Simulation summary

At the LAK on r²SCAN geometries level, an In atom (bonded to 5 O at 2.09 to 2.16 Å) in InGaZnO$_{4}$ (amorphous, low density, 4.75 g/cm³) (sample 5, generated by quenching, no defect introduced) (remark: such values missed their lab check, which had only other elements; a learned potential made the glass) shows a ¹¹⁵In NQCC (C_Q) of 322 MHz.